* monoclinic hafnium dioxide in P2$_1$/c, no. 14, S$_{O}$-Si$_{Hf}$ pair, charge -1, spin 1/2, on the O site with 4 Hf at a mean 2.20 Å, about C1 symmetry, nucleus: O with 3 Hf at 2.08 to 2.15 Å, 2.72 Å from the atom with the most spin: HSE06 hybrid DFT (remark: this charge is never the stable one) oxygen-17 hyperfine interaction tensor eigenvalue closest to zero -32.6 MHz, ¹⁷O principal hyperfine coupling constant (middle by magnitude) -32.9 MHz, ¹⁷O A-tensor eigenvalue of largest magnitude -42.3 MHz, core-polarisation term of the isotropic ¹⁷O HFCC 1.76 MHz